{"formula": "aqueous reaction Si(CH3)2(OSiH3)(C(CH3)3) + HF → SiF(CH3)2(C(CH3)3) + SiH3(OH)", "case": "1 M undissociated species in pure water, implicit solvent only", "xc": "ωB97M-V/SMD//B3LYP-D4", "remark": "checked against only a few measurements; the continuum hydrates HF too weakly", "Gibbs energy of reaction at 25 °C [kJ/mol]": -36.7, "electronic energy of reaction [kJ/mol]": -28.0}